Within r²SCAN+rVV10//rev-vdW-DF2, the reaction Ni(CH3C(CH2)CH3)Cl* → NiCl* + CH3C(CH2)CH3* on Al-terminated NiAl(100) (remark: this method puts whole depositions too far uphill; a bond is so stretched that an adsorbate may be little more than its pieces) is found to have a reaction energy with each species adsorbed separately of -0.11 eV. Within HSE06, an O vacancy with added H near the interface of SiO2 on the polar faces of 4H-SiC (3.1 Å into the amorphous SiO2 from interface 1, the Si face, (0001), of 4H-SiC against SiO2) (remark: one site in one model) is found to have a total spin magnetization in charge state +1 of 0.00 Bohr magnetons, a nearest-neighbour distance of the H atom (H–Si), q = +1 of 1.460 Å and an IAO-based partial atomic charge on H at total charge +1 of -0.18 e. Within r²SCAN, the vacancy-carbon pair (Vac_O–C_O) in beta-Ga2O3 (3-fold Ga-coordinated O site (mean distance 1.91 Å) and 4-fold Ga-coordinated O site (mean distance 2.01 Å), total magnetic moment 1 μB for q = +1 and 0 μB for q = 0, metastable configuration for q = +1) (remark: one charge is never the lowest (negative U)) is found to have a mass-weighted displacement ΔQ between charge states +1 and 0 of 2.59 amu^½ Å and a maximum ionic displacement between the +1 and 0 charge states of 0.17 Å. The germanium-gold pair (Ge_Si–Au_Si) in diamond cubic Si (total magnetic moment 3 μB for q = 0 and 2 μB for q = -1, metastable configuration at q = -1) was studied in r²SCAN (remark: the spin is unsure; the pair isn't bound at some charges; this method missed its lab check), where its (0/-) acceptor level above the valence band equals 0.57 eV and its (0/-) acceptor level below the conduction band equals 0.21 eV. A Zn atom (bonded to 4 O; to 5 O without the defect; 3.90 Å from the defect) at interstitial H (charge -1; as a hydroxyl; nearest metals In at 2.4 Å, In at 2.5 Å, Zn at 2.6 Å, Zn at 2.8 Å and In at 3.0 Å) in amorphous In-Zn oxide (In:Zn = 1:3) was studied in HSE06 on r²SCAN geometries (remark: such values missed their lab check; a learned potential made the glass; it may ionize in a larger cell; metals trap two of the electrons, and in HSE06 such forms are almost never as stable as charge +1), where its ⁶⁷Zn NMR quadrupolar coupling parameter C_Q equals 31.1 MHz. Within PW6B95-D3(BJ)//ωB97X-D3(BJ), the initial complex of SiF2(CH3)2 with Al(CH3)3 on the gas-phase ligand-exchange pathway to SiF(CH3)3 + Al(CH3)2F (spin singlet) (remark: not checked against measurements) is found to have a H_rel (298 K, separated reactants as zero) of -41.9 kJ mol⁻¹. The boron-aluminum pair (B_Si–Al_Si) in 4H-SiC (4H polytype, charge -1, spin 1/2, on the hexagonal site of Si and the quasi-cubic site of Si, about Cs symmetry, nucleus: Al with 4 C at 1.97 to 2.02 Å, part of the defect, 3.13 Å from the atom with the most spin) was studied in PBEsol on HSE06 geometries, where its quadrupole coupling constant CQ(²⁷Al) equals -3.39 MHz and its net unpaired spin inside the atomic Voronoi polyhedron equals 0.009 electrons. Within ωB97M-V//ωB97X-D3(BJ), the protolysis of Ti(CH3CH(CH3)O)4 by HI in the gas phase, giving Ti(CH3CH(CH3)O)3I and CH3CH(CH3)OH (remark: this method missed its lab check on activation energies; the saddle lies below the separated products) is found to have an activation enthalpy ΔH‡ at 298 K for the singlet pathway from isolated reactants of -27.0 kJ mol⁻¹.